Calculations on the hexagonal Sn3ZnSr2 (0001) surface in P63/mmc, No. 194 with DFT-r2SCAN (remark: on the first side of (0001), next to Sn and Sr) yield an energy barrier for dissociating gaseous H2 on the surface (r²SCAN) of 0.156 eV, a r2SCAN transition-state energy for H2 dissociation of 0.16 eV and a r2SCAN energy of H2 fragments coadsorbed on neighboring sites of -0.22 eV.
Calculations on the tetragonal PdTa (110) surface in P4/nmm, No. 129 with the study of a molecule's splitting in DFT (r2SCAN, on a path from the gas that only a learned potential relaxed) (remark: on (110)) yield an energy barrier for dissociating gaseous H2 on the surface (r²SCAN) of 0 eV.
Calculations on the (10-2) surface of Y6Rh2C in P21/c with the study of a molecule's splitting in DFT (r2SCAN, on a path from the gas that only a learned potential relaxed) (remark: on (10−2)) yield an energy barrier for dissociating gaseous H2 on the surface (r²SCAN) of 0 eV.
With the study of a molecule's splitting in DFT (r2SCAN, on a path from the gas that only a learned potential relaxed), we obtain for the orthorhombic Sc6SbS4 (130) surface in Cmcm, No. 63 (remark: on (130)) an energy barrier for dissociating gaseous H2 on the surface (r²SCAN) of 0 eV.